Calculated properties

HSE06-D3(BJ)//r²SCAN+rVV10 run on amorphous HfO2 with 6.7 OH per nm², reaction HfCl4 → HfCl3* + Cl* at a full inhibitor layer of benzotriazole (bound by benzotriazole + OH* → C6H4N3* + H2O; 4.2 per nm²), less one molecule per cell,, 1.19 nm² cell (remark: not checked against measurements; one patch of a glass that a learned potential made; other bonds change too) finished: reaction energy from the separated reactants to the adsorbed products = -1.49 eV
r²SCAN+rVV10 run on a-SiO₂ with a surface OH coverage of 4.1 per nm², reaction O-[C4H12NSi]* + Mo(NMe2)4 → O-Mo(NMe2)3* + [C4H12NSi]NMe2 (Mo(NMe2)4 = tetrakis(dimethylamido)molybdenum) at a full inhibitor layer of bis(dimethylamino)dimethylsilane (bound by SiMe2(NMe2)2 + H* → SiC4H12N* + C2H7N; 2.1 per nm²), less one molecule per cell,, cell footprint 1.45 nm² (remark: not checked against measurements; one patch of a glass that a learned potential made; the reference layer relaxed to a lower form; the slab has a lower form) finished: reaction energy from the separated reactants to the adsorbed products = 0.14 eV, ΔE, separated reactants → separated products = 0.87 eV